Simulation summary

At the rev-vdW-DF2 level, AlCl4 adsorbed on Al-terminated NiAl(100) (remark: some starts fell apart, so it may be short-lived) shows a shortest bond from adsorbate Al to surface Al of 2.63 Å, a shortest Cl-Al distance (adsorbate Cl, surface Al) of 2.28 Å and a longest aluminum-chlorine bond length in the adsorbate of 2.55 Å.

At the rev-vdW-DF2 level, Al(CH3CH(CH2)CH3)3 adsorbed on Al-terminated RuAl(100) precovered with 3.7 Cl per nm² (1.61 nm² cell) shows a shortest bond from adsorbate Al to surface Al of 2.60 Å, a shortest Al-Ru distance (adsorbate Al, surface Ru) of 2.77 Å, a shortest C-Al distance (adsorbate C, surface Al) of 2.18 Å, a shortest H-Al distance (adsorbate H, surface Al) of 1.97 Å, a longest aluminum-carbon bond length in the adsorbate of 2.21 Å and a r_max(C–C), adsorbate-internal bonds of 1.56 Å.

At the rev-vdW-DF2 level, AlI3 adsorbed on Al/Rh-terminated RhAl(110) precovered with 15.8 Al per nm² (1.01 nm² cell) (remark: the surface itself rearranges) shows a shortest bond from adsorbate Al to surface Al of 2.62 Å, a shortest I-Al distance (adsorbate I, surface Al) of 2.75 Å and a longest aluminum-iodine bond length in the adsorbate of 2.85 Å.